Computed values

Crystal  System  Method  Intrinsic atomic orbital charge on As [e]  Mean intrinsic atomic orbital charge per glycinate ligand [e]  Mean intrinsic atomic orbital charge per hydroxide ligand [e]  Intrinsic atomic orbital charge on the oxo ligand [e]  Intrinsic atomic orbital charge on the most positive H [e]
[AsO(C₂H₄NO₂)₂(OH)₂]− in water  trigonal bipyramidal, singlet, ligand bound by 2 amine N; ligand, in any protonation state: glycinate  ωB97M-V/SMD//B3LYP-D4 with no outer waters  2.04  -0.50  -0.49  -1.07  0.380